DFT results

Ti5NbSi6 (Immm), Ge_Si defect (site 1 of 3), sublattice concentration 1/12 by HSE06 -> DOS within ~0.4 eV of EF 0.415 states/eV per atom
ZnBeS2 (Pmn21), (100) surface plane, 10.8-Å-thick slab by HSE06 -> E_surf 0.47 J m⁻²
Al3CoTi4 (Cm) by HSE06 -> DOS within ~0.4 eV of EF 0.565 states/eV per atom
Ni4PtMo (F-43m), Co_Ni defect, sublattice concentration 1/16 by HSE06 -> DOS within ~0.4 eV of EF 0.550 states/eV per atom